Calculated properties

crystal & space group & method & result \\
\hline
UCsBr$_{5}$ & #15 & r2SCAN+U & magnitude of the U spin magnetic moment with spin-orbit coupling 1.82 Bohr magnetons \\
C$_{7}$H$_{5}$FN$_{2}$S & #14 & r2SCAN+rVV10 & average Bader volume of C 9.5 Å^3; average Bader volume of H 5.1 Å^3; average Bader volume of N 15.9 Å^3; average Bader volume of S 23.7 Å^3; average Bader volume of F 16.8 Å^3 \\
Li2CeFeH8 & P2/m & r²SCAN & 1s-projected electron count per H site in the occupied bands 1.3; centre of gravity of the occupied H 1s states with respect to the Fermi energy -3.87 eV \\
C$_{13}$H$_{14}$N$_{2}$O$_{2}$ & #2 & r2SCAN+rVV10 & average Bader volume of C 10.0 Å^3; average Bader volume of H 6.2 Å^3; average Bader volume of O 16.1 Å^3; average Bader volume of N 12.6 Å^3 \\
Sr2Ru2Ga2C & C2/m & r²SCAN & average Bader volume of Sr 19.3 Å^3; average Bader volume of Ru 22.7 Å^3; average Bader volume of Ga 23.4 Å^3; average Bader volume of C 14.6 Å^3 \\
C$_{15}$H$_{19}$NO$_{2}$S & #2 & r2SCAN+rVV10 & distance to the convex hull 183 meV/atom; cohesive energy of the solid 4.70 eV/atom; ρ 1.45 g/cm3 \\
C$_{24}$H$_{28}$F$_{10}$N$_{2}$O$_{6}$ & #2 & r2SCAN+rVV10 & closest H–N contact distance 1.01 Å; closest C–H contact distance 1.09 Å; closest C–F contact distance 1.34 Å; closest C–N contact distance 1.37 Å; closest C–O contact distance 1.41 Å \\
Co$_{3}$N$_{22}$H$_{8}$ & #14 & r2SCAN shifted to the HSE06 gap & refractive index in the long-wavelength limit 1.87; electronic part of the relative permittivity (ε$_{el}$) 3.51; index of refraction at 589 nm 1.92; double refraction at long wavelengths 0.348; birefringence at 589 nm 0.380; Abbe number (ν$_{d}$) 23 \\
TaFe2Pt8 & C2/m & r²SCAN & DOS(E$_{F}$) 0.65 per eV per atom \\
VMnTe$_{4}$ & #10 & r2SCAN+rVV10 & DOS(E$_{F}$) 0.34 per eV per atom \\
SrCa14Mg & P4/mmm & r²SCAN & DOS(E$_{F}$) 1.11 per eV per atom \\
MgCdSnO4 & Imma & r²SCAN & m$_{h}$* (∥ b) 0.84 m₀; hole effective mass along the c axis 5.2 m₀; hole effective mass along the a axis 8.5 m₀ \\